DFT results

crystal, case, theory, remark, work function of the uncoated surface [eV]
bare Ti(0001) surface, "ordered monolayer of the carboxylic acid C11H5F17O2 (R-COOH → RCOO* + ½ H2, R = 1H,1H,2H,2H-perfluorodecyl), 3.37 molecules per nm², 1 per cell", rev-vdW-DF2, not checked against measurements; r2SCAN+rVV10's magnetism here may be an artefact, 4.59